DFT results

Y6In5Ga (space group Cmmm), (010) surface, 15.6 Å film by r2SCAN -> average nearest-neighbor distance ⟨dNN⟩ 3.187 angstrom, vertical distance between the film's topmost and bottommost nuclei 13.66 angstrom, separation of the closest pair of atoms 3.136 angstrom
LaRhNiAl2 (space group #129), (100)-oriented surface, film thickness 6.4 Å by r2SCAN -> average nearest-neighbor distance ⟨dNN⟩ 2.532 angstrom, vertical distance between the film's topmost and bottommost nuclei 4.634 angstrom, separation of the closest pair of atoms 2.354 angstrom
FeCuO3 (space group #148), (0001)-oriented surface, film thickness 13.6 Å by r2SCAN (remark: not the ground state) -> average nearest-neighbor distance ⟨dNN⟩ 1.861 angstrom, vertical distance between the film's topmost and bottommost nuclei 12.10 angstrom, separation of the closest pair of atoms 1.824 angstrom
InAlS2 (space group #5), (100)-oriented surface, film thickness 15.0 Å by PBEsol -> average nearest-neighbor distance ⟨dNN⟩ 2.398 angstrom, vertical distance between the film's topmost and bottommost nuclei 14.43 angstrom, separation of the closest pair of atoms 2.244 angstrom
CaVB4 (space group P6/mmm), (11-20) surface, 9.1 Å film by r2SCAN -> average nearest-neighbor distance ⟨dNN⟩ 1.993 angstrom, vertical distance between the film's topmost and bottommost nuclei 8.693 angstrom, separation of the closest pair of atoms 1.675 angstrom
L21 ScPd2Ga, (110)-oriented surface, film thickness 20.0 Å by r2SCAN -> average nearest-neighbor distance ⟨dNN⟩ 2.704 angstrom, vertical distance between the film's topmost and bottommost nuclei 18.00 angstrom, separation of the closest pair of atoms 2.619 angstrom
PtPd5 (space group #12), (010)-oriented surface, film thickness 12.4 Å by r2SCAN -> average nearest-neighbor distance ⟨dNN⟩ 2.702 angstrom, vertical distance between the film's topmost and bottommost nuclei 10.90 angstrom, separation of the closest pair of atoms 2.674 angstrom
IrPt2Sn4 (space group #166), (10-11)-oriented surface, film thickness 10.9 Å by r2SCAN -> average nearest-neighbor distance ⟨dNN⟩ 2.676 angstrom, vertical distance between the film's topmost and bottommost nuclei 9.296 angstrom, separation of the closest pair of atoms 2.640 angstrom
MoCr (space group Fd-3m), (110) surface, 8.5 Å film by PBEsol -> average nearest-neighbor distance ⟨dNN⟩ 2.444 angstrom, vertical distance between the film's topmost and bottommost nuclei 6.356 angstrom, separation of the closest pair of atoms 2.375 angstrom
Ti2TaBi, slab cut parallel to the (110) plane, thickness ~12 Å, P replacing the outermost Bi atoms by PBEsol -> average nearest-neighbor distance ⟨dNN⟩ 2.741 angstrom, out-of-plane distance between the outermost atoms 9.574 angstrom, dNN between a substituted site and the rest of the film 2.727 angstrom
CrIr3 (space group #221), (311)-oriented surface, film thickness 4.6 Å by r2SCAN (remark: doubtful) -> average nearest-neighbor distance ⟨dNN⟩ 2.535 angstrom, vertical distance between the film's topmost and bottommost nuclei 3.468 angstrom, separation of the closest pair of atoms 2.509 angstrom
eta-AuSn4 (space group #68), (100)-oriented surface, film thickness 9.8 Å by r2SCAN -> average nearest-neighbor distance ⟨dNN⟩ 2.779 angstrom, vertical distance between the film's topmost and bottommost nuclei 9.001 angstrom, separation of the closest pair of atoms 2.763 angstrom